{"compound": "H/Si(111) (initially one H atop each surface Si) with 2.6 × 10¹⁴ cm⁻² of added HCl", "system": "recoil ejection of Cl from the surface, topmost Cl, bonded to 1 surface Si atom, initial velocity along the outward normal, 1.15 nm² supercell, T = 0 K", "method": "r2SCAN", "remark": "Bader's method divides the host's own bonds unreliably", "mean Bader charge of the Si bonded to it (before the kick) [e]": 1.85}